First-principles data

TlNaBa2I6 in P4/mmm by GGA-PBE -> ΔH_f -1.4 eV atom⁻¹
ZrPtSe4 in P2/m, under 6 GPa by PBE0 -> calculated E_gap 0.0 eV
PbZnTe2, freestanding sheet, under an in-plane biaxial strain of +0.5% by revPBE+D3(BJ) -> calculated E_gap 1.4 eV
Hf2NbTi2C5 in R3m, +0.75% (0001) biaxial strain by GGA-PBE -> lattice parameter a 3.207 Å, c 38.66 Å, volumetric mass density 8.764 g cm⁻³, ⟨d_NN⟩ 2.238 Å, smallest first-neighbour distance of carbon 2.213 Å, d_max from C to its first coordination shell 2.313 Å